DFT results

Compound, System, Method, Calculated band gap [eV], experiment
AlN (aluminum nitride), using the GaN cell parameters, r2SCAN, 3.92, "unstrained AlN (hexagonal, P63mc): band gap 6.0 eV"